Q: What does r2SCAN give for tetragonal ordered Ga₀.₈Al₀.₂ [P4/mmm, No. 123]?
A: The abs(C_Q) for Al is 0.395 MHz and the Al NQR frequency ν_NQR (highest line) is 0.118 MHz.

Q: What does r2SCAN give for monoclinic KCaSiO₃(OH) [P2₁, No. 4]?
A: The abs(C_Q) for Ca is 3.29 MHz, the Ca NQR frequency ν_NQR (highest line) is 0.679 MHz, the H-site V_zz is 2.12 ×10²¹ V/m², the asymmetry parameter η of the H EFG tensor is 0.10, the abs(C_Q) for H is 0.146 MHz and the H NQR frequency ν_NQR (highest line) is 0.113 MHz.

Q: What does r2SCAN give for CsKSnO3 [Cmcm]?
A: The abs(C_Q) for K is 2.80 MHz, the K NQR frequency ν_NQR (highest line) is 1.60 MHz, the Sn-site V_zz is 6.62 ×10²¹ V/m² and the asymmetry parameter η of the Sn EFG tensor is 0.76.

Task: estimate the r2SCAN result for tetragonal Ti₂Ni₂Ga [P4/mbm, No. 127].
Answer: abs(C_Q) for Ni 17.9 MHz, Ni NQR frequency ν_NQR (highest line) 9.16 MHz, Ga-site V_zz 6.88 ×10²¹ V/m², asymmetry parameter η of the Ga EFG tensor 0.00, abs(C_Q) for Ga 28.4 MHz and Ga NQR frequency ν_NQR (highest line) 14.2 MHz

Task: estimate the r2SCAN result for tetragonal PdZnAl [I4mm, No. 107].
Answer: abs(C_Q) for Zn 7.98 MHz, Zn NQR frequency ν_NQR (highest line) 2.39 MHz, Al-site V_zz -0.63 ×10²¹ V/m², asymmetry parameter η of the Al EFG tensor 0.00, abs(C_Q) for Al 2.24 MHz and Al NQR frequency ν_NQR (highest line) 0.673 MHz

Task: estimate the r2SCAN result for monoclinic Hg₃O₂Cl₂ [P2₁/c, No. 14].
Answer: abs(C_Q) for Cl 10.8 MHz and Cl NQR frequency ν_NQR (highest line) 6.19 MHz

Q: What does r2SCAN+U+rVV10 give for tetragonal Rb₃Cu₂Br₂Cl₅ [I4/mmm, No. 139]?
A: The abs(C_Q) for Br is 210 MHz and the Br NQR frequency ν_NQR (highest line) is 105 MHz.

Q: What does r2SCAN give for TiVCo [Cmcm]?
A: The abs(C_Q) for V is 2.12 MHz, the V NQR frequency ν_NQR (highest line) is 0.434 MHz, the Co-site V_zz is 1.23 ×10²¹ V/m², the asymmetry parameter η of the Co EFG tensor is 0.56, the abs(C_Q) for Co is 12.5 MHz and the Co NQR frequency ν_NQR (highest line) is 2.60 MHz.

Task: estimate the r2SCAN result for monoclinic CrNiPd₃ [C2/c, No. 15].
Answer: abs(C_Q) for Ni 4.43 MHz and Ni NQR frequency ν_NQR (highest line) 2.29 MHz

Task: estimate the r2SCAN+rVV10 result for monoclinic Na₃CrV₂Te₆ [C2/m, No. 12].
Answer: abs(C_Q) for V 2.93 MHz and V NQR frequency ν_NQR (highest line) 0.618 MHz

Q: What does r2SCAN+rVV10 give for tetragonal Ba₂Ca₂P₂O [I4/mmm, No. 139]?
A: The abs(C_Q) for O is 0.970 MHz and the O NQR frequency ν_NQR (highest line) is 0.291 MHz.

Task: estimate the r2SCAN result for cubic Ti₃Ta₃N [Fd3̄m, No. 227].
Answer: abs(C_Q) for N 0.160 MHz and N NQR frequency ν_NQR (highest line) 0.120 MHz

Task: estimate the r2SCAN result for monoclinic Li₃Mn₂TiSe₆ [C2/m, No. 12].
Answer: abs(C_Q) for Ti 2.39 MHz and Ti NQR frequency ν_NQR (highest line) 0.485 MHz

Q: What does r2SCAN give for hexagonal Ta₂Ni₃Zn [P6₃/mmc, No. 194]?
A: The abs(C_Q) for Ni is 3.61 MHz, the Ni NQR frequency ν_NQR (highest line) is 1.99 MHz, the Zn-site V_zz is -2.00 ×10²¹ V/m², the asymmetry parameter η of the Zn EFG tensor is 0.00, the abs(C_Q) for Zn is 5.91 MHz and the Zn NQR frequency ν_NQR (highest line) is 1.77 MHz.

Q: What does r2SCAN+rVV10 give for monoclinic Cs₂Rb₃NaCl₆ [C2/m, No. 12]?
A: The abs(C_Q) for Na is 0.695 MHz and the Na NQR frequency ν_NQR (highest line) is 0.356 MHz.

Task: estimate the r2SCAN result for monoclinic V₂MnPd₆ [C2/m, No. 12].
Answer: abs(C_Q) for Mn 18.1 MHz and Mn NQR frequency ν_NQR (highest line) 5.41 MHz